First-principles data

In3Al2P5 (No. 119), +2% biaxial strain in the (001) plane / GFN1-xTB (tight binding) / E(ε) − E(0): 4.572 meV atom⁻¹ / average in-plane stress (tensile positive): 1.486 GPa
Cd5ZnS5Se (No. 3), +1.5% uniaxial strain along [001] / Stillinger-Weber (force field) / E(ε) − E(0): 1.460 meV atom⁻¹ / uniaxial stress (tension positive): 1.283 GPa
hexagonal GST-147, -2.4% biaxial strain in the (0001) plane / rVV10 / E(ε) − E(0): 8.438 meV atom⁻¹ / average in-plane stress (tensile positive): -1.742 GPa
cobalt aluminide (No. 12), +2% biaxial strain in the (010) plane, other dimensions held / PET-OMat-S (machine-learned potential) / E(ε) − E(0): 9.917 meV atom⁻¹ / average in-plane stress (tensile positive): 6.224 GPa
MnFe2 (No. 164), -3% biaxial strain in the (0001) plane, other dimensions held / PBEsol (remark: doubtful) / E(ε) − E(0): 39.39 meV atom⁻¹
AlN, sheet, +1.6% uniaxial strain along a shortest lattice vector / PET-OMAD-S (machine-learned potential) / E(ε) − E(0): 3.347 meV atom⁻¹ / 2D uniaxial stress σ (positive in tension): 1.616 N/m
wurtzite AlSb (P63mc), -0.75% biaxial strain in the (0001) plane / PBEsol / E(ε) − E(0): 1.279 meV atom⁻¹ / average in-plane stress (tensile positive): -0.914 GPa
rocksalt titanium nitride, -0.75% uniaxial strain along [110] / PET-OMAD-S (machine-learned potential) / E(ε) − E(0): 0.626 meV atom⁻¹ / uniaxial stress (tension positive): -2.876 GPa
Sb2STe2, 2D form, +1.5% biaxial strain in its plane / PBEsol / E(ε) − E(0): 3.311 meV atom⁻¹ / average in-plane stress (tensile positive): 1.199 N/m
Cs2LiBiBr6 (No. 225), -0.5% uniaxial strain along [111] / PBE+D3 / E(ε) − E(0): 0.089 meV atom⁻¹ / uniaxial stress (tension positive): -0.162 GPa
BiSbSeTe2, 2D form, +4% biaxial strain in its plane / LDA / E(ε) − E(0): 24.85 meV atom⁻¹ / average in-plane stress (tensile positive): 2.972 N/m
GeSi2O6 (No. 5), +0.8% uniaxial strain along [100] / LDA / E(ε) − E(0): 0.148 meV atom⁻¹ / uniaxial stress (tension positive): 0.498 GPa
zircon-type YAsO4 (I41/amd), +0.8% uniaxial strain along [100] / PET-MAD-S 1.6+D3(BJ) (machine-learned potential) / E(ε) − E(0): 0.576 meV atom⁻¹ / uniaxial stress (tension positive): 1.733 GPa
ZrMoS4 (P-6m2), -2.4% biaxial strain in the (0001) plane / LDA / E(ε) − E(0): 17.43 meV atom⁻¹ / average in-plane stress (tensile positive): -6.240 GPa
K4ZnBiAs (No. 160), +1% biaxial strain in the (10-10) plane / PBE / E(ε) − E(0): 0.747 meV atom⁻¹ / average in-plane stress (tensile positive): 0.282 GPa
TiZrGe (No. 63), +1.2% biaxial strain in the (001) plane / PET-MAD-S 1.6 (machine-learned potential) / E(ε) − E(0): 3.369 meV atom⁻¹ / average in-plane stress (tensile positive): 2.373 GPa